DFT results

When a surface F atom (bonded to Hf; accepting an H bond from O; 0.7 Å below the adsorbate-free surface's top heavy atom; one of 2 alike) beside intact adsorbed HCOOH on HfO₂ (amorphous, 6.7 surface F per nm²) (surface coverage 0.84 nm⁻²) is calculated with r2SCAN ΔSCF on r2SCAN+rVV10 geometries (remark: its lab check passed, but had no case like this; one small patch, and a learned potential made the glass; the surface is metastable, as it has a lower form; at best metastable, as a reacted form is lower; a bond of the surface opens), the core-level F 1s binding energy (from the vacuum level of the adsorbate-free surface, calibrated to one measured line) is 690.41 eV.